Computed values

Q: What does DFT (r2SCAN) give for SrPd5Au7 (Imm2)?
A: The 4d-projected electron count per Pd site in the occupied bands is 9.4, the occupied Pd 4d band center relative to the Fermi level is -2.36 eV, the 5d-projected electron count per Au site in the occupied bands is 9.8 and the occupied Au 5d band center relative to the Fermi level is -3.97 eV.

Task: estimate the r2SCAN+U+rVV10 result for Ba2VI6 (No. 14).
Answer: V local moment 2.68 μ_B

Task: estimate the r2SCAN+rVV10 result for Cs2SrH4 (I4/mmm).
Answer: enthalpy of formation -0.4 eV per atom

Q: What does r2SCAN+U+rVV10 give for TlPb2MnCl8 (P2/m)?
A: The calculated minimum direct energy gap is 0.38 eV and the calculated band gap including spin-orbit coupling is 0.07 eV.

Q: What does r2SCAN+rVV10 give for Rb4RhTeCl12 (No. 123)?
A: The total magnetic moment per atom is 0.0 μB per atom.

Task: estimate the DFT (r2SCAN) result for Hf3VPd12 (P4/mmm).
Answer: V_zz(V) 0.83 ×10²¹ V/m², electric field gradient asymmetry η at the vanadium nucleus 0.00, V quadrupolar coupling magnitude 1.04 MHz and highest ν_NQR(V) 0.223 MHz

Q: What does r2SCAN+rVV10 give for defect chalcopyrite ZnIn2Se4?
A: The energy offset between the first and second valence bands is 0.00 eV.

Q: What does DFT (r2SCAN) give for Li3Al2RhO6 (No. 12)?
A: The r²SCAN energy gap without spin-orbit interaction is 2.82 eV.

Q: What does hybrid DFT (HSE06) give for NaMnBO3 (C2/c)?
A: The calculated energy band gap is 4.3 eV.

Q: What does DFT (r2SCAN) give for Na2HgGeO4 (No. 31)?
A: The electron effective mass m* is 0.36 m0.

Q: What does DFT (r2SCAN) give for Mg8Pt2Cu (No. 12)?
A: The unscreened Drude ħω_p is 6.07 eV, the lowest bare plasma energy over all polarisations is 5.47 eV, the lowest plasmon energy is 12.31 eV, the −ε_1/ε_2 at 633 nm is 1.4, the percentage of solar radiation absorbed by an opaque slab is 22 % and the daylight transmittance of a 10 nm film is 29 %.

Task: estimate the DFT (r2SCAN) result for Ce2Ni3Si5 (Ibam).
Answer: average Bader volume of Ce 18.7 Å³, average Bader volume of Ni 14.1 Å³ and average Bader volume of Si 15.3 Å³